First-principles data

Formula	Symmetry	Case	Functional	Remark	Result
TiVO4	Pmn21	-	vdW-DF	-	electronic DOS in a window of about ±0.4 eV centered on the Fermi energy 0.346 states/eV per atom; near-EF spin polarization 97.66 %; largest local magnetic moment (spin contribution) 1.022 μB
tetragonal Li4Fe4As3Bi	#99	FM state	PBEsol	-	E_f -0.32 eV per atom
rhombohedral AlInSc2N4	#166	-	PET-OMat-S+D3(BJ) (machine-learned potential)	without LO-TO splitting	maximum zone-center phonon frequency (no LO-TO splitting) 670 1/cm
hexagonal SnSiC2	#186	-	PBE	-	atomic volume 13.3 Å³ per atom
tetragonal ZrAl2SrO6	#123	under an applied pressure of 4 GPa	r²SCAN+D3(BJ)	-	atomic volume 9.7 Å³ per atom
SnS2	-	nanosheet	PBE	-	computed Eg^dir 1.808 eV
tetragonal TiHfSr2O6	#99	-	mBJ	-	direction-averaged hole mass mh (harmonic mean) 1.614 m₀
Mn3Co3AsP2	P-6	-	PET-OMat-S (machine-learned potential)	without LO-TO splitting	maximum zone-center phonon frequency (no LO-TO splitting) 392 1/cm
Ge3Si	P3m1	+0.75% biaxial strain in the (0001) plane	r²SCAN	without LO-TO splitting	maximum zone-center phonon frequency (no LO-TO splitting) 403 1/cm
wurtzite ZnSe	-	-1.2% biaxial strain parallel to (10-10)	PBEsol+D3	-	elastic strain energy 2.141 meV/atom; average in-plane stress (tensile positive) -1.276 GPa
TeMoO6	-	sheet	PBE	-	mean NN distance 1.844 Å; thickness d from the bottommost to the topmost atom 6.901 Å; length of lattice vector a 3.725 Å; b-axis length 3.762 Å; mean bond length between the Te site and its 5 nearest neighbours 1.955 Å
InSbSeTe2	-	nanosheet	HSE06@PBE	-	computed Eg^dir 1.428 eV